Compound & Space group & System & Method & Remark & Result \\
\hline
tetragonal GaLaOSe$_2$ & P4/nmm & - & GGA-PBEsol & - & hole effective mass (harmonic mean over directions) 0.427 mₑ \\
rhombohedral La$_2$OSeF$_2$ & R$\bar{3}$m & pressure: 12 GPa & HSE & - & calculated direct gap E$_g$,dir 4.290 eV \\
Ta4VMn5 & P4/mmm & - & HSE & - & heat of formation 0.40 eV per atom \\
rhombohedral Ac$_2$SeH$_4$ & R$\bar{3}$m & - & GGA-PBEsol & - & electron effective mass m* 0.48 mₑ \\
triclinic BiBaO$_3$ & P$\bar{1}$ & - & r²SCAN & doubtful: it includes the strain energy of another functional's geometry & heat of formation -2.03 eV per atom \\
trigonal Sr$_3$Al$_3$Ge$_2$TaO$_{14}$ & P321 & - & HSE & - & mean atomic volume 13.2 Å3/atom \\
HgBe2Te3 & Imm2 & - & r²SCAN & - & lowest zone-center optical phonon frequency (negative if imaginary) 38.68 cm^-1 \\
monoclinic ordered Mg$_{0.4}$Cd$_{0.4}$Zn$_{0.2}$Te & Cm & - & DFT-LDA & - & hole effective mass (harmonic mean over directions) 0.274 mₑ \\
MgCdHg4Se2Te4 & C2 & - & r²SCAN & - & mean atomic volume 31.3 Å3/atom \\
tetragonal TaW$_5$ & P4/mmm & - & HSE & - & electronic DOS in a window of about ±0.2 eV centered on the Fermi energy 0.249 states/eV per atom \\
AgAuIn2Te4 & I-42m & - & HSE & - & calculated direct gap E$_g$,dir 0.294 eV \\
monoclinic AlIn$_5$P$_4$Sb$_2$ & Cm & under uniaxial strain of -0.5% in the [010] direction & HSE & - & calculated E$_{gap}$ 0.43 eV \\